First-principles data

We ran transition-state theory on HSE06-D3(BJ)//r2SCAN+rVV10 on bis(cyclopentadienyl)cobalt adsorbed on a full inhibitor layer of (dimethylamino)trimethylsilane (bound by SiMe3(NMe2) + H* → SiC3H9* + C2H7N; 2.8 per nm²) on amorphous SiO2 with 4.1×10¹⁴ OH/cm² (1.45 nm² periodic slab, gas held at 10 Pa) (remark: not checked against measurements; one patch of a glass that a learned potential made; the slab has a lower form; with estimated vibrations) and found that its log10(equilibrium coverage) of the molecularly adsorbed species at 250 °C, as a fraction of sites and with reactions neglected is -7.9.